Calculated properties

With DFT (r2SCAN), we obtain for a Ga atom (bonded to 5 O; 3.64 Å from the defect) at an O vacancy (charge 0; the missing O was bonded to 1 In and 2 Zn; nearest metals Zn at 1.4 Å, In at 1.7 Å, Zn at 1.8 Å, In at 3.2 Å and Zn at 3.5 Å) in InGaZnO$_{4}$ quenched into the amorphous state at 270 K ps⁻¹ (remark: not checked against measurements; a learned potential made the glass; the structure isn't a minimum in HSE06; with the core hole its sign may differ) a Ga 1s binding energy shift without final-state effects, relative to the Ga average in the defect-free film of 0.06 eV and an initial-state chemical shift of the Ga 1s XPS binding energy from the same atom's defect-free value of 0.06 eV.